Crystal & Symmetry & System & Functional & Remark & Result \\
\hline
SrLaCoH6 & F-43m & neutral lanthanum interstitial, cell size N_atoms = 36 & rev-vdW-DF2 & - & density of states within about 0.4 eV of the Fermi level 0.386 states/eV per atom; spin polarisation near the Fermi level 0.67 %; largest spin moment on one atom 0.853 μB \\
2H-MoS2 & - & substitutional germanium impurity at the molybdenum site, 1 in every 8 substituted & HSE06 & doubtful: it includes the strain energy of another functional's geometry & substitution energy 5.81 eV \\
LaYP2 & R-3m & substitutional selenium impurity at the phosphorus site, 7.14% Se-doped & r2SCAN-L & - & density of states within about 0.4 eV of the Fermi level 0.131 states/eV per atom \\
AuBi & Fm-3m & (110) face, 18.6 Å slab & r2SCAN+SOC & - & density of states within about 0.2 eV of the Fermi level 0.489 states/eV per atom \\
Hf2MoFe3 & R-3m & Re substituting for Mo, 1 in 4 & PBEsol & not the ground state & density of states within about 0.4 eV of the Fermi level 1.083 states/eV per atom; spin polarisation near the Fermi level -16.05 %; net spin moment of the cell 6.328 μB; largest spin moment on one atom 0.680 μB \\
Ti3VC2P2 & P3m1 & neutral vacancy on the carbon sublattice (next to 6 Ti), cell size N_atoms = 32 & r2SCAN & - & density of states within about 0.4 eV of the Fermi level 0.447 states/eV per atom \\
ZrRuNiIn & F-43m & (110) face, 9.0 Å slab & HSE06 & - & theoretical band gap 0.00 eV \\
Mg2ZnO3 & - & thin film exposing the (001) face, ~13 Å slab cut parallel to {100} of the cubic parent structure, with Hg occupying the outermost Zn sites & PBEsol & - & theoretical band gap 0.00 eV \\
La2Pd4Ge3As & P4mm & neutral vacancy on the lanthanum sublattice (next to 4 As, 4 Ge and 8 Pd), 30-atom simulation cell, with respect to the elemental phases & SevenNet-0 (machine-learned potential) & - & formation energy 3.80 eV \\
Y3Sc5N8 & Pm & neutral N vacancy (site 1 of 8), 32-atom cell, from the pure elements & PBEsol & - & formation energy 3.33 eV \\
PtGeTe & P213 & (001) surface, 9.4 Å film & r2SCAN & - & ionization potential 4.80 eV \\
Cd3Zn2S5 & C2 & (100) surface, 4.5 Å film & HSE06 & - & mean distance to the nearest neighbour 2.316 Å; distance between the film's outermost nuclei 3.929 Å; shortest distance between two atoms 2.228 Å \\